(0001)-oriented palladium surface [R-3m, no. 166], 4.5 Å film
functional: r²SCAN
surface formation energy: 1.5 J/m^2
experimental value: Pd (fcc, Fm-3m): mean surface energy = 2.1 J/m²

La2RuPd [Fm-3m], (110) surface, 7.5 Å film
functional: r²SCAN+SOC
remark: doubtful: it includes the strain energy of another functional's geometry
surface formation energy: 1.0 J/m^2